1. monoclinic hafnium oxide, Ca_Hf–Cuᵢ pair, charge +2, spin 1/2, about C1 symmetry, nucleus: Hf with 7 O at 2.05 to 2.21 Å, 3.54 Å from the atom with the most spin, mean of 2 alike: r²SCAN on HSE06 geometries (remark: the isotropic part lacks core polarization) isotropic ¹⁷⁷Hf hyperfine coupling a -10.5 MHz, axial ¹⁷⁷Hf hyperfine coupling b (A∥ = a + 2b) 0.41 MHz